According to optB88-vdW, PbSiGe2 [Ima2] (C2 order) has a D(E) averaged from about 0.4 eV below to about 0.4 eV above EF of 0.153 states/eV per atom.

At the revPBE level, rock-salt ZrN [Fm-3m] shows a D(E) averaged from about 0.4 eV below to about 0.4 eV above EF of 0.322 states/eV per atom and an energy relative to the NiAs-type phase of -348.8 meV atom⁻¹.